First-principles data

* Ca diffusion along the coincidence interface of Rh(111) with Al-terminated α-Al2O3(0001), matched at 3:1 surface cells, rotated by 30°, Al2O3 strained by -2.2% and -2.2%: RPBE (remark: the same calculation in r2SCAN missed its lab check; an idealized interface; the cell's two interfaces act on each other across the thin layer) migration barrier of the pair of substitutional Ca and a vacancy on Rh sites (along [-101]) 2.05 eV, migration barrier of the pair of substitutional Ca and a vacancy on Rh sites (along [1-21]) 2.05 eV